Calculated properties

formula & space group & case & method & result \\
\hline
TiZr2O6 & Immm & at 10 GPa & LDA & distance from titanium to the furthest atom in its first coordination sphere 2.089 Å; ΔV/V0 -3.350 % \\
TiSiO₄ & C2, monoclinic & biaxial ε∥ = +1%, (001) plane & PBEsol & distance from titanium to the furthest atom in its first coordination sphere 1.807 Å; lattice strain perpendicular to the (001) planes -1.097 % \\
WTiSi₄ & Amm2, orthorhombic & [100] axis strained uniaxially by -1% & PBEsol & distance from titanium to the furthest atom in its first coordination sphere 2.690 Å; mean lateral strain ε_lat 0.383 % \\
Ti₇HfSi₈ & Pm, monoclinic & biaxial ε∥ = -4.5%, (001) plane & PBEsol & distance from titanium to the furthest atom in its first coordination sphere 2.810 Å; lattice strain perpendicular to the (001) planes 4.689 % \\
TiZrSi₄ & F222, orthorhombic & [001] axis strained uniaxially by +1% & PBEsol & distance from titanium to the furthest atom in its first coordination sphere 2.881 Å; mean lateral strain ε_lat -0.141 % \\
Ti₃ZrSr₄O₁₂ & Pmmm, orthorhombic & 6 GPa & PBEsol & distance from titanium to the furthest atom in its first coordination sphere 1.967 Å; ΔV/V0 -3.104 % \\
SnTi₂Pb₃O₉ & Pm, monoclinic & biaxial ε∥ = -1%, (001) plane & PBEsol & distance from titanium to the furthest atom in its first coordination sphere 2.231 Å; lattice strain perpendicular to the (001) planes 0.783 % \\
TiFeO4 & C222 & +0.75% uniaxial strain along [110] & PBEsol & distance from titanium to the furthest atom in its first coordination sphere 1.985 Å; mean lateral strain ε_lat -0.293 % \\
Ti₂SeS & Imm2, orthorhombic & biaxial ε∥ = -1.5%, (100) plane & PBE & distance from titanium to the furthest atom in its first coordination sphere 2.545 Å; lattice strain perpendicular to the (100) planes 1.234 % \\
baddeleyite TiO₂ & - & biaxial ε∥ = -0.5%, (010) plane & PBEsol & distance from titanium to the furthest atom in its first coordination sphere 2.163 Å; lattice strain perpendicular to the (010) planes 0.363 % \\
VTi₂ZrC₄ & Pmmm, orthorhombic & biaxial ε∥ = -2.4%, (001) plane & PBE & distance from titanium to the furthest atom in its first coordination sphere 2.224 Å; lattice strain perpendicular to the (001) planes 1.377 % \\
Ti₃HfO₈ & C2/m, monoclinic & biaxial ε∥ = +3.6%, (001) plane & PBE & distance from titanium to the furthest atom in its first coordination sphere 2.047 Å; lattice strain perpendicular to the (001) planes -4.202 % \\